DFT results

- fluorinated ($\bar{1}$11) surface of monoclinic HfO$_{2}$, carrying 18.3 F per nm², after 4.6 exchanges per nm², each of an O for 2 F, one impact of a neutral 25 eV Ar atom, projectile launched perpendicular to the surface, aimed to miss fluorine 2.1 Å deep by 0.85 Å and hafnium 2.9 Å deep by 1.61 Å, 0 K substrate, depths taken from the highest host atom, negative above it: r2SCAN molecular dynamics (remark: the total energy wasn't well conserved; one trajectory, not a mean) kinetic energy of the slab (at 1.2 fs) 0.00 eV, kinetic energy of the slab (at 7.1 fs) 0.00 eV, kinetic energy of the slab (at 13 fs) 0.00 eV, kinetic energy of the slab (at 18.9 fs) 0.00 eV, kinetic energy of the slab (at 24.8 fs) 0.04 eV, kinetic energy of the slab (at 30.9 fs) 0.84 eV
- breaking of the Sn-O bond in a cluster model of SnO$_{2}$, Sn(OH)$_{3}$-OSn(OH)$_{3}$, on reaction with H$_{3}$PO$_{4}$ in the aqueous phase, 1 further explicit water, etchant at 1 M, pathway in which the metal is attacked first by the new group: LC-ωPBE-D3(BJ)/SMD//B3LYP-D4 (remark: this method missed its lab check; rough, as its top isn't a saddle; the metal has fewer neighbors than in many solids, so may react far more easily than its film; the metal may hold too few waters; ωB97M-V's barriers on metals are below measured ones; forms with a further bridge, which can be much lower, were left out) Gibbs energy barrier at 25 °C (largest rise from the reactants or any minimum reached first, even off the path) 44.8 kJ/mol, log10 of the Eyring rate per bond in s⁻¹ (25 °C, 1 mol/L of etchant) 4.9
- atomic O adsorbed on Mo(321) precovered with 1.8 acac per nm², 1.67 nm² cell, acac: acetylacetonate: r2SCAN+rVV10//rev-vdW-DF2 (remark: the same calculation in rev-vdW-DF2 missed its lab check on clean surfaces; the layer has a lower arrangement that the search missed) formation energy (against H2O(g) and H2(g)) -2.02 eV
- aqueous reaction H3PO4 + Sc(OH)2(NHScF(OH)(H2O))(H2O) → ScF(OH)(OP(O)(OH)2)(H2O) + Sc(OH)2(NH2)(H2O), pure water as a continuum only, non-dissociated solutes at 1 mol/L: ωB97M-V/SMD//B3LYP-D4 (remark: checked against only a few measurements) Gibbs energy of reaction at 25 °C -99.8 kJ/mol, electronic energy of reaction -99.7 kJ/mol
- short-circuited Pd(001)/PbZr$_{0.5}$Ti$_{0.5}$O$_{3}$(001)/Pd(001) capacitor with a tetragonal P4mm film, 17 cation planes thick, ending in PbO, ordered alloy, fcc Pd strained to fit the film, single domain, planes counted from the interface that the polarization points away from: r2SCAN+rVV10 (remark: not checked against measurements; an interface reacted) density of states at the Fermi level in cation plane 13 0.00020 per eV per cation, density of states at the Fermi level in cation plane 14 0.00079 per eV per cation, density of states at the Fermi level in cation plane 15 0.0043 per eV per cation, density of states at the Fermi level in cation plane 16 0.016 per eV per cation, density of states at the Fermi level in cation plane 17 0.14 per eV per cation
- Si-H/NH-terminated β-Si$_{3}$N$_{4}$(0001) at 6.0 and 6.0 nm⁻² respectively, etch step (*N)2(*NH)SiH + HCl(g) → (*N)2(*NH)SiCl + H2(g) (HCl replacing H), 1.50 nm² supercell: r2SCAN+rVV10 (remark: charges from the smooth valence density) Bader charge of the reacting Si atom at the transition state 3.03 e, Bader charge of the reacting Cl atom at the transition state -0.68 e
- GaN(10$\bar{1}$0) (clean surface), Cl atom (in Cl4Si2; bonded to Si, and to Ga of the surface; one of 2 alike) of reacted Si2Cl6 (split into Cl4Si2 (on Ga and N) and 2 × Cl (on Ga)), surface coverage 1.01 nm⁻²: r2SCAN ΔSCF on r2SCAN+rVV10 geometries (remark: its lab check passed, but had no case like this; other products may be lower) core-level Cl 2p3/2 binding energy (from the vacuum level of the adsorbate-free surface, calibrated to one measured line) 205.29 eV
- polar o-ZrO$_{2}$ with 6.25% of the cations replaced by In and 1.56% of the O sites left vacant as compensation, in-plane cell vectors of the polar phase's (001) plane scaled by +2% biaxial strain, own orientation of lowest energy, one special quasi-random Zr$_{30}$In$_{2}$O$_{63}$ cell: r²SCAN (remark: not checked against measurements) shortest edge of the pseudocubic cell 5.024 Å, middle edge of the pseudocubic cell 5.182 Å, longest edge of the pseudocubic cell 5.391 Å